{"formula": "Sn2Rh3La3Sb", "sg": "Amm2", "xc": "DFT-PBE", "density of states within about 0.4 eV of the Fermi level [states/eV per atom]": 0.505, "energy of mixing from LaRhSn and LaRhSb in the P-62m structure [meV/atom]": -14.62}